Relaxed structures from a DFT study of these cases:
- an O vacancy with added 2 H near the interface of orthorhombic Hf0.5Zr0.5O2(100) on amorphous SiO2
- an O vacancy near the interface of orthorhombic Hf0.5Zr0.5O2(100) on amorphous SiO2

They can include metastable forms and reference structures, such as a clean host or a free molecule. Learned potentials proposed many of the starting structures, and made any amorphous part.

A periodic cell (H2Hf25O173Si37Zr25, charge -2), relaxed in r2SCAN:
262
Lattice="11.3069 0 0 0.0483 11.343 0 0 0 25.8547" pbc="T T T"
O 11.204 10.249 0.041
O 2.893 5.984 0.148
O 6.719 1.067 0.212
O 4.971 7.625 0.207
O 7.29 8.834 0.208
O 9.309 1.904 0.31
O 0.384 6.79 0.267
O 4.861 4.103 0.404
O 2.467 10.904 0.363
Zr 2.415 1.86 0.96
Zr 9.119 4.144 0.974
Hf 1.107 4.988 0.98
Hf 3.58 9.281 1.037
Zr 11.304 8.589 1.207
Zr 4.654 5.827 1.313
Zr 6.847 10.664 1.298
Hf 5.9 2.788 1.403
Hf 8.235 7.395 1.39
Hf 10.474 0.623 1.459
O 8.816 10.766 1.732
O 4.24 1.603 1.771
O 10.939 3.689 1.825
O 6.616 6.192 1.833
O 1.888 8.446 1.842
O 2.042 3.43 2.425
O 5.289 10.098 2.382
O 0.955 1.109 2.467
O 7.697 3.33 2.457
O 8.931 5.618 2.556
O 4.18 7.919 2.637
O 9.896 7.949 2.556
O 3.188 5.608 2.658
O 11.052 10.251 2.686
O 6.477 1.028 2.762
O 0.692 6.171 2.9
O 7.469 8.748 2.908
O 5.28 4.071 2.993
O 3.005 10.735 3.043
O 9.798 1.63 3.118
Zr 4.586 0.528 3.633
Zr 0.267 2.878 3.637
Zr 2.442 7.365 3.633
Zr 7.082 5.148 3.662
Zr 9.275 9.733 3.73
Hf 7.949 1.84 4.042
Hf 3.431 4.113 4.037
Hf 10.313 6.339 4.025
Hf 5.654 8.62 3.968
Hf 1.261 10.911 4.005
O 3.494 2.025 4.448
O 10.348 4.28 4.501
O 5.825 6.574 4.45
O 1.237 8.823 4.477
O 8.094 11.132 4.519
O 5.076 10.371 5.036
O 0.518 1.322 5.065
O 7.294 3.595 5.08
O 2.754 5.856 5.125
O 9.581 8.136 5.054
O 1.682 3.603 5.221
O 8.488 5.88 5.202
O 3.939 8.131 5.243
O 6.195 1.333 5.335
O 10.73 10.429 5.282
O 4.689 4.285 5.71
O 0.198 6.559 5.707
O 6.979 8.842 5.652
O 2.486 11.119 5.723
O 9.186 2.045 5.756
Zr 2.318 1.852 6.305
Zr 9.119 4.122 6.302
Zr 4.59 6.384 6.286
Zr 0.079 8.677 6.289
Zr 6.867 10.929 6.303
Hf 10.387 0.675 6.646
Hf 8.132 7.461 6.601
Hf 3.657 9.72 6.627
Hf 5.877 2.913 6.675
Hf 1.375 5.174 6.671
O 6.461 6.256 7.089
O 1.947 8.578 7.105
O 8.714 10.864 7.143
O 4.157 1.768 7.173
O 10.975 3.999 7.155
O 9.906 7.996 7.646
O 0.861 1.173 7.675
O 7.655 3.465 7.734
O 3.164 5.696 7.705
O 5.412 10.276 7.673
O 8.817 5.726 7.832
O 2.023 3.44 7.923
O 4.307 8.022 7.863
O 11.057 10.273 7.867
O 6.534 1.212 7.964
O 0.766 6.331 8.336
O 7.522 8.614 8.316
O 9.772 1.781 8.426
O 5.252 4.007 8.41
O 3.053 10.848 8.385
Zr 6.977 5.256 8.909
Zr 2.517 7.497 8.87
Zr 9.205 9.81 8.906
Zr 4.741 0.686 8.975
Zr 0.197 2.944 8.97
Hf 10.222 6.485 9.183
Hf 1.219 10.927 9.208
Hf 3.443 4.09 9.34
Hf 5.719 8.767 9.299
Hf 7.944 1.959 9.35
O 1.224 8.86 9.648
O 5.732 6.669 9.685
O 10.315 4.418 9.797
O 8.138 11.28 9.862
O 3.498 2.006 9.951
O 9.635 8.228 10.246
O 0.549 1.304 10.267
O 2.769 5.898 10.259
O 5.148 10.506 10.294
O 7.3 3.749 10.43
O 8.439 6.052 10.416
O 10.69 10.487 10.432
O 6.181 1.51 10.641
O 1.623 3.652 10.601
O 3.915 8.267 10.552
O 0.053 6.647 10.998
O 7.046 8.986 10.956
O 9.199 2.242 11.142
O 4.677 4.343 11.056
O 2.266 10.912 11.152
Zr 4.522 6.464 11.431
Zr 0.176 8.755 11.443
Zr 9.07 4.324 11.486
Zr 2.196 1.684 11.57
Zr 6.814 11.018 11.662
Hf 10.196 0.571 11.797
Hf 1.308 5.38 11.809
Hf 8.297 7.626 11.846
Hf 5.956 3.094 12.082
O 6.45 6.436 12.173
O 1.87 8.3 12.297
Hf 3.405 9.586 12.266
O 10.944 4.114 12.456
O 8.571 11.194 12.519
O 3.078 5.901 12.834
O 0.309 1.673 12.916
O 9.946 8.288 12.904
O 3.545 1.086 12.968
O 8.835 5.893 13.027
O 11.087 10.424 13.04
O 5.212 10.447 13.088
O 6.169 1.321 13.159
O 2.048 3.432 13.19
O 7.501 3.869 13.22
O 4.678 7.826 13.177
Si 0.412 3.175 13.516
O 4.667 3.515 13.624
Si 6.161 7.321 13.571
O 7.348 8.368 13.552
Si 4.857 0.563 13.766
O 0.868 5.917 13.779
Si 7.836 5.212 14.124
Si 10.423 9.344 14.057
O 2.755 9.934 14.168
Si 2.352 6.192 14.312
Si 3.267 3.605 14.359
O 6.54 6.105 14.634
H 10.179 1.868 14.884
H 0.204 3.52 14.9
O 0.372 8.73 14.861
O 2.968 4.962 15.181
O 2.631 7.5 15.192
Si 1.956 8.974 15.163
O 9.29 9.651 15.189
O 4.782 0.702 15.404
O 2.885 2.426 15.425
O 8.688 4.927 15.479
O 0.237 0.108 16.003
Si 10.683 1.45 16.186
Si 4.094 1.86 16.325
O 9.477 7.32 16.389
O 5.067 3.167 16.518
Si 9.259 8.911 16.642
Si 9.393 5.743 16.693
O 1.887 9.537 16.714
O 9.326 1.133 17.013
O 0.255 2.547 17.027
O 10.798 5.006 17.023
Si 0.591 10.374 17.188
O 7.49 3.018 17.379
O 7.834 9.134 17.453
O 10.536 9.501 17.474
Si 6.024 3.577 17.743
O 3.637 1.422 17.832
Si 11.034 3.733 18.01
Si 8.594 2.093 18.08
O 6.098 5.157 18.122
O 8.64 5.547 18.097
O 0.916 11.258 18.517
O 9.718 3.075 18.726
Si 7.089 8.871 18.898
O 5.495 2.773 19.039
Si 7.343 5.778 18.992
O 7.849 1.099 19.097
O 0.706 4.213 19.2
O 5.467 8.99 19.156
Si 4.215 1.831 19.309
O 7.342 7.343 19.314
O 1.201 6.823 19.616
O 7.763 9.903 19.943
O 10.04 11.2 19.937
Si 0.297 10.897 19.968
O 4.689 0.503 20.079
O 0.544 9.322 20.101
Si 8.468 11.336 20.125
Si 1.144 5.336 20.273
O 3.075 8.592 20.334
O 3.253 2.608 20.377
O 7.459 4.991 20.39
Si 1.527 8.138 20.523
Si 4.676 8.711 20.573
O 2.635 5.055 20.81
O 0.886 0.404 21.165
O 5.063 4.299 21.204
O 5.215 7.385 21.335
Si 3.539 3.868 21.399
O 8.124 0.59 21.569
O 0.205 5.403 21.606
O 4.996 9.886 21.645
Si 4.648 0.12 21.661
Si 6.58 4.524 21.663
O 1.083 7.821 22.045
O 7.232 3.131 22.141
O 3.217 0.4 22.294
O 5.73 0.985 22.494
Si 7.241 1.557 22.485
Si 1.652 0.632 22.563
O 6.521 5.683 22.8
Si 0.478 6.503 22.794
Si 5.491 6.947 22.883
O 3.313 3.66 22.99
O 1.359 2.116 23.135
O 4.115 6.598 23.631
O 10.43 6.694 23.645
O 6.192 8.155 23.725
O 1.233 10.9 23.684
O 1.653 6.127 23.817
O 8.038 1.422 23.872
Si 2.471 2.84 24.126
Si 2.846 6.895 24.644
O 3.286 1.718 24.928
O 2.702 8.437 25.097
Si 5.902 8.651 25.23
Si 10.215 6.435 25.26
Si 1.149 11.085 25.279
Si 7.906 1.922 25.367
O 1.859 3.585 25.474
O 10.701 4.799 25.543
O 5.223 10.077 25.592
O 7.414 3.425 25.691
O 0.595 1.213 25.783
O 8.651 5.904 25.784
O 9.713 7.977 25.841

A periodic cell (H2Hf25O173Si37Zr25, charge +1, net moment 1 μB), relaxed in r2SCAN:
262
Lattice="11.3069 0 0 0.0483 11.343 0 0 0 25.8547" pbc="T T T"
O 2.875 6.064 0.03
O 9.707 8.013 0.015
O 11.222 10.277 0.096
O 6.732 1.119 0.169
O 0.403 6.842 0.227
O 4.985 7.7 0.224
O 9.317 1.922 0.3
O 7.298 8.888 0.256
O 4.868 4.149 0.38
O 2.487 10.982 0.394
Zr 2.423 1.886 0.945
Zr 9.131 4.171 0.94
Hf 1.131 5.053 0.948
Hf 3.594 9.345 1.044
Zr 4.624 5.885 1.239
Zr 11.299 8.595 1.229
Zr 6.834 10.736 1.27
Hf 10.465 0.628 1.45
Hf 5.905 2.819 1.351
Hf 8.222 7.42 1.384
O 4.247 1.636 1.784
O 10.936 3.757 1.828
O 6.585 6.208 1.83
O 1.898 8.489 1.842
O 8.794 10.777 1.753
O 2.023 3.42 2.449
O 7.678 3.354 2.423
O 5.307 10.119 2.389
O 0.932 1.112 2.48
O 3.119 5.607 2.551
O 8.889 5.639 2.575
O 4.176 7.924 2.65
O 9.878 7.958 2.568
O 6.48 1.054 2.74
O 11.027 10.257 2.715
O 0.665 6.232 2.892
O 5.262 4.082 2.987
O 7.469 8.7 2.966
O 9.786 1.662 3.11
O 3.009 10.753 3.064
Zr 4.593 0.546 3.625
Zr 0.251 2.879 3.612
Zr 7.046 5.148 3.631
Zr 2.423 7.375 3.598
Zr 9.252 9.726 3.73
Hf 7.942 1.845 4.01
Hf 3.409 4.114 3.975
Hf 10.286 6.34 4.015
Hf 5.644 8.622 3.959
Hf 1.251 10.917 3.997
O 3.483 2.025 4.463
O 10.327 4.278 4.511
O 5.813 6.561 4.459
O 1.235 8.819 4.49
O 8.077 11.132 4.526
O 7.286 3.583 5.047
O 5.057 10.366 5.038
O 0.495 1.316 5.071
O 2.75 5.84 5.062
O 9.564 8.121 5.068
O 1.664 3.592 5.217
O 8.453 5.861 5.217
O 6.159 1.324 5.314
O 3.934 8.11 5.266
O 10.709 10.409 5.295
O 4.667 4.28 5.7
O 0.174 6.55 5.715
O 6.955 8.838 5.681
O 2.454 11.108 5.747
O 9.156 2.033 5.766
Zr 2.3 1.841 6.286
Zr 9.101 4.106 6.285
Zr 4.563 6.362 6.263
Zr 0.07 8.662 6.278
Zr 6.838 10.923 6.29
Hf 10.364 0.655 6.631
Hf 5.844 2.901 6.636
Hf 1.353 5.158 6.634
Hf 8.112 7.455 6.587
Hf 3.636 9.699 6.622
O 6.416 6.262 7.11
O 1.923 8.541 7.118
O 4.124 1.762 7.184
O 10.94 3.986 7.163
O 8.679 10.843 7.165
O 0.83 1.167 7.683
O 7.612 3.458 7.703
O 3.121 5.693 7.652
O 9.883 7.986 7.657
O 5.393 10.243 7.673
O 8.777 5.716 7.846
O 6.501 1.182 7.941
O 1.993 3.423 7.907
O 4.266 8.002 7.9
O 11.044 10.251 7.871
O 9.75 1.766 8.437
O 5.239 3.983 8.409
O 0.737 6.277 8.356
O 7.503 8.564 8.355
O 3.029 10.804 8.394
Zr 0.182 2.903 8.944
Zr 6.934 5.25 8.898
Zr 2.487 7.442 8.864
Zr 9.206 9.769 8.9
Zr 4.706 0.638 8.966
Hf 10.19 6.476 9.177
Hf 1.2 10.911 9.216
Hf 7.896 1.929 9.297
Hf 3.441 3.989 9.332
Hf 5.695 8.709 9.305
O 5.668 6.62 9.711
O 1.196 8.795 9.652
O 10.332 4.409 9.823
O 3.462 1.933 9.934
O 8.162 11.258 9.891
O 2.752 5.814 10.225
O 0.499 1.287 10.296
O 9.612 8.194 10.283
O 5.117 10.449 10.299
O 7.29 3.716 10.372
O 8.414 6.01 10.412
O 10.666 10.443 10.42
O 1.595 3.575 10.54
O 6.154 1.461 10.597
O 3.869 8.202 10.647
O 0.048 6.628 11.031
O 7.01 8.912 10.987
O 9.085 2.197 11.14
O 4.662 4.288 11.074
O 2.184 10.773 11.129
Zr 0.188 8.752 11.44
Zr 9.026 4.279 11.462
Zr 4.476 6.381 11.479
Hf 1.213 5.211 11.639
Zr 6.78 10.949 11.638
Hf 10.069 0.541 11.717
Zr 2.158 1.592 11.661
Hf 8.264 7.571 11.874
Hf 5.922 2.988 12.051
O 6.437 6.36 12.159
O 10.905 3.93 12.348
Hf 3.383 9.578 12.263
O 1.789 8.349 12.461
O 8.558 11.013 12.52
O 2.825 5.81 12.773
O 3.469 0.702 13.021
O 8.84 5.783 13.014
O 9.981 8.255 12.962
O 6.102 1.176 13.1
O 0.07 1.673 13.138
O 5.273 10.249 13.091
O 11.061 10.492 13.06
O 7.495 3.758 13.174
O 4.616 7.561 13.303
O 1.98 3.162 13.357
O 4.617 3.285 13.572
Si 6.144 7.153 13.612
O 7.335 8.207 13.611
Si 0.337 3.471 13.728
Si 4.866 0.351 13.796
H 0.275 1.014 13.822
O 0.761 5.229 13.923
Si 10.278 9.446 14.006
Si 7.847 5.073 14.12
Si 2.241 5.835 14.305
O 2.938 9.722 14.306
Si 3.283 3.343 14.411
O 6.532 5.915 14.629
H 11.044 3.219 15.023
O 2.211 7.189 15.12
O 0.305 9.081 15.053
O 3.07 4.764 15.162
Si 2.055 8.767 15.169
O 9.168 9.692 15.153
O 4.868 0.514 15.43
O 2.973 2.203 15.509
O 8.723 4.825 15.459
O 9.359 7.294 16.247
O 0.573 0.076 16.27
Si 4.22 1.674 16.391
O 5.204 2.976 16.508
Si 9.397 5.714 16.644
Si 9.046 8.858 16.564
Si 0.423 9.847 16.614
O 9.782 1.41 16.814
O 1.886 9.181 16.769
O 10.865 5.068 16.916
O 0.719 2.709 17.236
Si 0.033 1.243 17.265
O 7.627 2.905 17.345
O 7.655 9.118 17.353
O 10.379 9.435 17.389
Si 6.156 3.441 17.728
O 3.749 1.312 17.908
Si 8.866 2.114 17.961
Si 11.21 3.908 18.011
O 6.191 5.031 18.043
O 8.702 5.569 18.078
O 0.21 0.655 18.745
O 9.892 3.177 18.653
Si 6.964 8.868 18.847
O 8.347 0.933 18.906
Si 7.36 5.75 18.939
O 5.644 2.677 19.054
O 0.766 4.508 19.202
O 7.218 7.322 19.162
O 5.376 9.05 19.191
Si 4.302 1.833 19.373
O 1.353 7.057 19.592
O 0.916 9.678 19.655
O 7.706 9.886 19.838
Si 0.206 11.069 20.056
Si 8.497 11.248 20.143
O 4.732 0.542 20.21
O 3.318 2.705 20.342
Si 1.23 5.59 20.284
O 7.496 5.041 20.372
Si 1.547 8.421 20.451
O 9.996 10.803 20.469
O 3.118 8.739 20.611
Si 4.722 8.814 20.687
O 2.676 5.178 20.847
O 0.889 0.483 21.248
O 5.1 4.38 21.182
O 7.862 0.686 21.392
Si 3.572 3.963 21.385
O 5.315 7.466 21.358
O 0.219 5.7 21.547
Si 6.615 4.596 21.657
Si 4.684 0.175 21.793
O 5.136 9.963 21.761
O 0.742 8.227 21.859
O 7.246 3.209 22.169
O 3.221 0.395 22.37
Si 7.199 1.635 22.481
Si 1.668 0.67 22.63
O 5.679 1.115 22.655
Si 0.391 6.85 22.695
O 6.572 5.737 22.811
Si 5.565 7.012 22.897
O 3.331 3.734 22.979
O 1.393 2.157 23.197
O 1.662 6.557 23.626
O 4.175 6.702 23.64
O 10.389 6.832 23.637
O 1.227 10.924 23.728
O 8.096 1.438 23.812
O 6.276 8.201 23.761
Si 2.518 2.911 24.129
Si 2.872 7.06 24.578
O 3.339 1.807 24.96
O 2.768 8.579 25.117
Si 10.215 6.491 25.235
Si 5.929 8.712 25.239
Si 7.938 1.951 25.308
Si 1.156 11.115 25.311
O 1.875 3.643 25.484
O 10.709 4.856 25.517
O 7.446 3.455 25.643
O 5.258 10.146 25.601
O 0.596 1.247 25.805
O 8.654 5.939 25.791

A periodic cell (H2Hf25O173Si37Zr25), relaxed in r2SCAN:
262
Lattice="11.3069 0 0 0.0483 11.343 0 0 0 25.8547" pbc="T T T"
O 2.887 6.067 0.032
O 9.72 8.018 0.025
O 11.239 10.269 0.106
O 6.739 1.123 0.169
O 0.422 6.854 0.22
O 4.998 7.7 0.23
O 9.326 1.927 0.303
O 7.311 8.897 0.251
O 4.881 4.161 0.371
O 2.502 10.988 0.412
Zr 9.136 4.183 0.948
Zr 2.421 1.895 0.963
Hf 1.143 5.07 0.971
Hf 3.609 9.35 1.061
Zr 4.629 5.885 1.255
Zr 11.31 8.592 1.251
Zr 6.84 10.742 1.282
Hf 5.908 2.83 1.354
Hf 8.225 7.428 1.388
Hf 10.47 0.631 1.462
O 4.246 1.654 1.793
O 10.942 3.769 1.835
O 6.591 6.216 1.827
O 1.912 8.497 1.841
O 8.801 10.787 1.752
O 7.677 3.364 2.419
O 5.307 10.13 2.393
O 0.936 1.12 2.487
O 2.021 3.425 2.459
O 3.102 5.612 2.547
O 8.893 5.645 2.568
O 9.874 7.966 2.575
O 6.481 1.067 2.735
O 4.182 7.927 2.655
O 11.031 10.264 2.72
O 0.657 6.252 2.877
O 5.252 4.107 2.974
O 7.467 8.715 2.957
O 9.79 1.673 3.113
O 3.016 10.767 3.077
Zr 4.597 0.57 3.644
Zr 0.248 2.888 3.627
Zr 7.047 5.161 3.636
Zr 2.432 7.383 3.616
Zr 9.257 9.73 3.743
Hf 7.942 1.858 4.018
Hf 3.404 4.127 3.992
Hf 10.283 6.348 4.023
Hf 5.647 8.635 3.972
Hf 1.26 10.924 4.013
O 3.485 2.047 4.483
O 10.319 4.284 4.519
O 5.808 6.571 4.453
O 1.246 8.824 4.484
O 8.078 11.146 4.515
O 7.281 3.595 5.034
O 5.057 10.382 5.044
O 0.496 1.326 5.078
O 2.747 5.853 5.071
O 9.564 8.125 5.068
O 1.65 3.608 5.228
O 8.443 5.879 5.202
O 6.146 1.338 5.293
O 3.942 8.125 5.273
O 10.724 10.398 5.284
O 4.666 4.301 5.692
O 0.176 6.546 5.697
O 6.95 8.844 5.674
O 9.148 2.039 5.778
O 2.453 11.13 5.759
Zr 2.274 1.87 6.33
Zr 9.075 4.134 6.291
Zr 4.58 6.379 6.283
Zr 0.081 8.652 6.292
Zr 6.839 10.944 6.29
Hf 10.362 0.637 6.618
Hf 5.815 2.908 6.642
Hf 8.112 7.473 6.605
Hf 3.637 9.723 6.637
Hf 1.355 5.165 6.67
O 6.435 6.267 7.111
O 1.937 8.583 7.107
O 8.683 10.79 7.115
O 4.108 1.763 7.221
O 10.904 3.986 7.205
O 3.13 5.704 7.649
O 0.815 1.184 7.704
O 7.568 3.475 7.659
O 9.877 8.024 7.654
O 5.404 10.255 7.684
O 8.838 5.736 7.823
O 6.53 1.187 7.903
O 1.964 3.451 7.926
O 4.262 8.018 7.901
O 11.063 10.248 7.852
O 0.739 6.407 8.283
O 9.744 1.554 8.438
O 5.219 3.973 8.402
O 7.497 8.565 8.358
O 3.035 10.834 8.412
Zr 7 5.212 8.907
Zr 2.481 7.483 8.879
Zr 9.199 9.81 8.893
Zr 4.788 0.617 8.952
Zr 11.244 2.909 8.977
Hf 10.221 6.564 9.202
Hf 1.183 10.959 9.192
Hf 7.939 2.015 9.32
Hf 3.411 4.048 9.301
Hf 5.702 8.663 9.332
O 5.655 6.593 9.702
O 1.239 8.886 9.659
O 8.141 11.235 9.907
O 3.537 1.901 10.025
O 10.815 4.679 10.031
O 2.695 5.821 10.167
O 8.449 6.007 10.349
O 9.59 8.25 10.289
O 5.098 10.433 10.317
O 0.515 1.325 10.4
O 7.115 3.74 10.447
O 10.671 10.493 10.4
O 6.153 1.44 10.566
O 1.758 3.498 10.651
O 3.852 8.204 10.66
O 0.128 6.815 11.028
O 6.979 8.883 10.996
O 4.591 4.28 11.09
O 2.171 10.883 11.146
O 8.969 2.099 11.21
Zr 9.034 4.185 11.307
Zr 0.205 8.824 11.45
Zr 2.262 1.614 11.535
Zr 4.436 6.352 11.471
Hf 1.038 5.163 11.554
Zr 6.798 10.929 11.609
Hf 10.007 0.506 11.764
Hf 8.273 7.544 11.877
Hf 5.928 2.989 12.025
O 6.414 6.344 12.131
O 10.837 3.805 12.332
Hf 3.418 9.628 12.267
O 1.803 8.479 12.501
O 8.562 10.867 12.55
O 2.724 5.807 12.677
O 3.511 0.652 12.957
O 8.835 5.798 12.96
O 9.987 8.252 12.961
O 6.148 1.162 13.075
O 5.31 10.23 13.11
O 11.072 10.486 13.059
O 7.481 3.739 13.163
O 11.131 1.631 13.291
O 4.595 7.506 13.316
O 1.876 2.981 13.36
O 4.494 3.162 13.491
Si 6.135 7.116 13.593
O 7.324 8.175 13.604
Si 0.244 3.37 13.722
Si 4.91 0.351 13.774
O 0.698 5.157 13.826
H 0.1 0.981 13.954
Si 10.256 9.45 13.992
Si 7.871 5.063 14.059
Si 2.166 5.794 14.203
O 3.001 9.707 14.337
Si 3.19 3.261 14.372
O 6.546 5.879 14.604
O 2.131 7.143 15.037
O 0.303 9.094 15.032
H 11.052 3.258 15.077
O 2.985 4.71 15.064
Si 2.055 8.729 15.109
O 9.166 9.696 15.16
O 4.891 0.533 15.406
O 8.752 4.826 15.412
O 2.948 2.168 15.534
O 9.368 7.291 16.238
O 0.611 0.053 16.316
Si 4.227 1.67 16.378
O 5.196 2.983 16.494
Si 9.401 5.704 16.609
Si 9.062 8.852 16.562
Si 0.448 9.811 16.598
O 1.894 9.112 16.732
O 9.797 1.378 16.832
O 10.868 5.064 16.912
Si 0.05 1.227 17.287
O 0.721 2.701 17.253
O 7.628 2.885 17.322
O 7.674 9.117 17.362
O 10.401 9.417 17.384
Si 6.162 3.438 17.704
O 3.781 1.296 17.903
Si 8.867 2.102 17.954
Si 11.205 3.905 18.007
O 6.193 5.027 18.025
O 8.697 5.558 18.043
O 9.881 3.178 18.644
O 0.221 0.677 18.782
Si 6.974 8.861 18.846
O 8.341 0.935 18.917
Si 7.366 5.743 18.916
O 5.658 2.684 19.041
O 0.747 4.508 19.209
O 7.226 7.314 19.157
O 5.385 9.042 19.192
Si 4.324 1.83 19.364
O 1.358 7.053 19.596
O 0.932 9.68 19.655
O 7.704 9.881 19.847
Si 0.212 11.063 20.069
Si 8.5 11.242 20.146
O 4.764 0.548 20.212
O 3.334 2.697 20.334
Si 1.229 5.585 20.287
O 7.497 5.033 20.352
Si 1.555 8.419 20.45
O 9.998 10.783 20.46
O 3.128 8.73 20.611
Si 4.731 8.811 20.688
O 2.675 5.163 20.84
O 5.102 4.38 21.182
O 0.877 0.463 21.279
O 7.878 0.675 21.406
Si 3.576 3.953 21.384
O 5.327 7.467 21.361
Si 6.622 4.594 21.643
O 0.226 5.703 21.555
Si 4.695 0.179 21.793
O 5.137 9.963 21.761
O 0.747 8.231 21.857
O 7.253 3.204 22.149
O 3.229 0.408 22.355
Si 7.211 1.634 22.485
Si 1.677 0.667 22.647
O 5.692 1.111 22.661
Si 0.403 6.857 22.702
O 6.588 5.736 22.797
Si 5.578 7.009 22.901
O 3.331 3.725 22.977
O 1.396 2.156 23.206
O 1.681 6.569 23.622
O 4.19 6.694 23.642
O 10.402 6.841 23.643
O 1.257 10.918 23.747
O 8.108 1.452 23.816
O 6.285 8.199 23.765
Si 2.521 2.912 24.142
Si 2.89 7.065 24.584
O 3.342 1.808 24.968
O 2.793 8.586 25.114
Si 10.226 6.5 25.243
Si 5.938 8.714 25.245
Si 7.946 1.957 25.316
Si 1.173 11.112 25.33
O 1.881 3.649 25.493
O 10.719 4.869 25.527
O 7.455 3.463 25.642
O 5.267 10.148 25.603
O 0.603 1.244 25.811
O 8.661 5.948 25.786
